DFT results

1. OH-covered Cu<sub>2</sub>O(100) (5.6 bridging OH per nm²), a model for native Cu oxide, reaction O-H* + Hf(OiPr)4 → O-Hf(OiPr)3* + iPrOH (Hf(OiPr)4 = tetraisopropoxohafnium), in-plane cell area 1.43 nm², pressure of the gas 10 Pa: transition-state theory on rev-vdW-DF2//r2SCAN+rVV10 (remark: this method missed its lab check on sticking probabilities; crowded by its periodic images; includes a rearrangement of the surface) log10 of the net rate per site in s⁻¹ at 150 °C, for this reaction in the absence of competing ones 4.1, log10 of the net rate per site in s⁻¹ at 250 °C, for this reaction in the absence of competing ones 4.1, log10 of the net rate per site in s⁻¹ at 350 °C, for this reaction in the absence of competing ones 4.0, log10 of the net rate per site in s⁻¹ at 450 °C, for this reaction in the absence of competing ones 3.8
2. clean TiN(100) surface, tricarbonyl(2,3-dimethylbutadiene)ruthenium adsorbed on a full inhibitor layer of butanal (bound by butanal → C4H7O* + ½ H2; 5.6 per nm²), A = 1.78 nm² per cell: r2SCAN+rVV10 closest H···H contact between the adsorbed molecule and the inhibitor layer 2.20 Å, elevation of the precursor's Ru above the highest non-hydrogen atom of the undisturbed layer 1.7 Å, net Bader charge of the adsorbed molecule 0.00 e
3. Al<sub>3</sub>N<sub>4</sub>Y (Cm), B replacing N (BN), ordered alloy structure, 2a position with a local environment of 2 Al and 2 Y, site–neighbour distances averaging 1.99 Å: r2SCAN with HSE06 band edges ZPL energy for hole capture by the +1 charge state 2.35 eV, relaxation energy for hole capture in charge state +1 0.62 eV, average phonon energy for hole capture in charge state +1 93 meV, HR factor S, lower limit (h⁺ capture, charge state +1) 6.7, classical nonradiative hole-trapping barrier (defect charge +1 before capture) 1.19 eV, emission FWHM at 300 K for hole capture in charge state +1 0.58 eV
4. gaseous CS2, name: carbon disulfide: binary-encounter-Bethe (BEB) theory on Hartree-Fock orbitals with an ωB97M-V threshold (remark: not checked against measurements) electron energy at which the ionization cross section peaks 64 eV
5. bare amorphous InGaZnO4, C atom (bonded to 3 H and C) of intact adsorbed acetic acid, coverage 0.86 per nm²: r2SCAN ΔSCF on r2SCAN+rVV10 geometries (remark: its lab check passed, but had no case like this; one small patch, and a learned potential made the glass; at best metastable, as a reacted form is lower) C 1s core ionization energy (relative to the vacuum level of the surface with no adsorbate, calibrated using one experimental peak) 291.12 eV
6. gaseous HCHO, name: formaldehyde: ωB97M-V//ωB97X-D3(BJ) E(cation, optimized) − E(cation, neutral geometry) -0.02 eV
7. 2-atom W cluster on the β-Si<sub>3</sub>N<sub>4</sub>(10-10) surface terminated by 4.5 NH<sub>2</sub> and 4.5 NH per nm², no reaction with the surface: r2SCAN+rVV10 (remark: this method missed its lab check; may include a change of the surface itself) energy of the heaped or upright form less the flat-lying form -0.24 eV
8. α-cristobalite SiO<sub>2</sub>(101) with 4.9 single Si-OH groups per nm², reaction O-SiMe3* + Si2Cl6 → O-Si(SiCl3)Cl2* + SiMe3Cl (inhibitor's displacement; following O-H* + SiMe3(NMe2) → O-SiMe3* + HNMe2; the grafted Si is bonded to one O of the surface; SiCl3 = trichlorosilyl), A = 1.63 nm² per surface cell: r2SCAN+rVV10 (remark: not checked against measurements) activation energy from the adsorbed state 2.89 eV, ΔE<sub>TS</sub> with reactants at infinite separation as reference 2.25 eV, ΔE‡_rev (adsorbed products) 3.07 eV, energetic span of the reaction path, desorption included (largest rise from any state to a later one) 2.89 eV
9. BHN(C(CH<sub>3</sub>)(NCH<sub>3</sub>))(CH<sub>3</sub>)* on Ru(10-15): optB88-vdW//rev-vdW-DF2 (remark: the same calculation in rev-vdW-DF2 missed its lab check; a bond is so stretched that an adsorbate may be little more than its pieces) formation energy relative to BH<sub>3</sub>(g), NH<sub>3</sub>(g), CH<sub>4</sub>(g) and H<sub>2</sub>(g) -0.02 eV
10. MoOCl(a) → MoCl(a) + O(a) on the Mo(110) surface with a preadsorbed oxygen density of 10.7 atoms/nm², in-plane cell area 1.12 nm²: optB88-vdW//rev-vdW-DF2 (remark: the same calculation in rev-vdW-DF2 missed its lab check on clean surfaces' barriers; the layer has a lower arrangement that the search missed; the barrier may be too high, as the path starts above the reactants' lowest state; the saddle has no imaginary mode on a rigid slab; the layer rearranges into a higher form than its reference, and a lower one may exist) transition-state energy relative to that on the clean surface, both referenced to the gas phase 2.23 eV
11. aqueous cleavage of the Si-O bond of Si(OH)3-OSO2OH (a cluster model of SiO2 in sulfuric acid) by H3PO4, 3 additional explicit H₂O, etchant at 1 mol L⁻¹, alternative pathway (associative) rather than the lowest found: ωB97M-V/C-PCM//B3LYP-D4 (remark: this method missed its lab check) Gibbs free energy barrier at 25 °C (largest rise from the reactants or any preceding minimum) 41.5 kJ mol⁻¹
12. 4H-CSi (P6<sub>3</sub>mc), Ni replacing Si (NiSi), substitutional site 2b, coordination number 4 with C ligands, mean bond length at the site 1.89 Å: DD-RSH-CAM d<sub>NN</sub>(Ni–C) at q = +1 2.00 Å, nickel displacement from the lattice site in the +1 charge state 0.09 Å, d<sub>NN</sub>(Ni–C) at q = 0 1.96 Å, nickel displacement from the lattice site in the 0 charge state 0.04 Å, d<sub>NN</sub>(Ni–C) at q = -1 1.97 Å, nickel displacement from the lattice site in the -1 charge state 0.00 Å
13. Si(111) surface with each topmost Si atom bonded to one H atom, etch step (*Si)3SiH + F(g) → (*Si)3Si• + HF(g) (F• taking H), simulation cell of 1.15 nm²: RPBE//r2SCAN+rVV10 (remark: r2SCAN+rVV10 missed its lab check on barriers; a lower path may exist; no saddle was found; semilocal DFT tends to lower or remove radicals' barriers) overall reaction barrier, taken as the greatest climb from any state to a later one on the energy profile including desorption 0.03 eV
14. *Al(CH<sub>3</sub>)ClI → *Al(CH<sub>3</sub>)Cl + *I on Al<sub>3</sub>Ti(110) (Al-terminated): harmonic transition-state theory on optB88-vdW//rev-vdW-DF2 (remark: the same calculation in rev-vdW-DF2 missed its lab check on barriers) log10(k<sub>1</sub>/s⁻¹), forward step, T = 200 °C 11.9, log10(k<sub>1</sub>/s⁻¹), forward step, T = 300 °C 12.0, log10(k<sub>1</sub>/s⁻¹), forward step, T = 400 °C 12.0, log10 k<sub>b</sub> (s⁻¹ per site, unit coverages) at 300 °C 12.2, log10 of the reactive sticking probability at 300 °C 0.0
15. α-Al2O3 (R-3c), Ir on Al's site, net spin 3 μB at charge +3 and 2 μB at charge +2: DD-r2SCAN ΔQ in the one-dimensional configuration coordinate diagram (+3/+2) 1.09 amu^½ Å, maximum atomic displacement between charge states +3 and +2 0.10 Å
16. monoclinic HfO<sub>2</sub> (P2<sub>1</sub>/c), Mg–N defect pair (MgHf–NO), charge +2, at a 3-fold site of O, C1 symmetry, local vibrational mode: the highest of 2, mainly a stretch of O-N: RPBE at r2SCAN's lattice (remark: its lab check passed, but had no case like this) ω<sub>harm</sub> 1133 cm^-1